Calculated properties

| Compound | Symmetry | Case | Functional | Remark | Result |
|---|---|---|---|---|---|
| MnGa | No. 166 | Mo_Mn (site 1 of 3), 1 of 13 replaced | DFT (PBEsol) | - | N(E) within ~0.4 eV of EF 0.822 states/eV per atom; spin polarization ratio near the Fermi energy 11.16 %; net μ_spin per cell 21.97 μ_B; largest local spin magnetic moment μ_spin 2.082 μ_B |
| Rh3Pt5 | No. 139 | Zn_Pt (next to 8 Pt and 4 Rh), 5% Zn-doped | DFT (r2SCAN) | - | N(E) within ~0.4 eV of EF 1.434 states/eV per atom |
| RhPtPd6 | No. 123 | Ag_Pd (next to 8 Pd, 2 Pt and 2 Rh), 1 of 24 replaced | DFT (r2SCAN) | - | N(E) within ~0.4 eV of EF 1.553 states/eV per atom |
| Ag10Au2AlSn3 | P4mm | middle pair | hybrid DFT (HSE06) | doubtful | N(E) within ~0.4 eV of EF 0.236 states/eV per atom |
| Ta3RuSe8 | No. 8 | I_Se (site 2 of 4), 1 of 16 replaced | hybrid DFT (HSE06) | doubtful: a reported test of magnetic order or of stability may not show what is said of it | N(E) within ~0.4 eV of EF 0.186 states/eV per atom |
| ScIn2Hf4N7 | C2/m | neutral Hf vacancy (site 1 of 2), 28-atom cell | DFT (r2SCAN) | - | N(E) within ~0.4 eV of EF 0.169 states/eV per atom |
| Sr2Pt4GaAl3 | No. 115 | - | DFT (r2SCAN) | - | N(E) within ~0.4 eV of EF 0.441 states/eV per atom |
| Ta3NbW4 | No. 47 | Sc_Ta (site 1 of 2), 16.7% Sc-doped | hybrid DFT (HSE06) | - | N(E) within ~0.4 eV of EF 0.728 states/eV per atom |
| Y2SnC | No. 166 | neutral H_i, calculated in a cell of 28 atoms | SCAN+rVV10 | - | N(E) within ~0.4 eV of EF 0.289 states/eV per atom |
| Sn2Ge3 | No. 12 | Sb_Ge (site 2 of 3), 1 of 18 replaced | hybrid DFT (HSE06) | - | N(E) within ~0.4 eV of EF 0.153 states/eV per atom |
| WVS2Se2 | No. 1 | Bi_S (site 4 of 4), 1 of 8 replaced | rev-vdW-DF2 | doubtful: the cells may differ in a second way, such as a distortion that only some of them made, so their differences needn't come from the stated change | N(E) within ~0.4 eV of EF 0.547 states/eV per atom |
| Nb14MoRh | No. 123 | Zr_Nb (site 1 of 5), 1 of 28 replaced | DFT (r2SCAN) | - | N(E) within ~0.4 eV of EF 1.045 states/eV per atom |